Calculated properties

compound	space group	case	theory	remark	Hf-177 isotropic HFCC [MHz]	¹⁷⁷Hf anisotropic hyperfine parameter b (A∥ = a + 2b) [MHz]
monoclinic hafnium dioxide	No. 14	(Ca_Hf + N_O) complex, charge +1, spin 1, on the O site with 3 Hf at a mean 2.08 Å, about C1 symmetry, nucleus: Hf with 6 O at 2.04 to 2.20 Å and 1 N at 2.30 Å, 2.3 Å from the atom with the most spin	PBEsol on HSE06 geometries	the isotropic part lacks core polarization	11.8	3.70
HfZrO4	Pc	F on O's site next to La on Hf's site, polar orthorhombic phase, Hf and Zr in alternate (001) planes, charge -1, spin 1/2, on the O site with 1 Hf and 2 Zr at a mean 2.11 Å, about C1 symmetry, nucleus: Hf with 7 O at 2.05 to 2.23 Å, 3.38 Å from the atom with the most spin	PBEsol on HSE06 geometries	hardly checked against measurements for such a metal; the isotropic part lacks core polarization	27.4	-0.96
HfSiO4	I41/amd	B on Si's site next to Si on Hf's site, charge -2, spin 1/2, about Cs symmetry, nucleus: Hf with 8 O at 2.10 to 2.32 Å, 3.34 Å from the atom with the most spin, mean of 2 alike	HSE06 hybrid DFT	the isotropic part lacks core polarization	-2.16	-0.08